| Compound | Space group | Method | net magnetization [μB per atom] |
|---|---|---|---|
| YPt2B2C | I4/mmm | r²SCAN | 0.00 |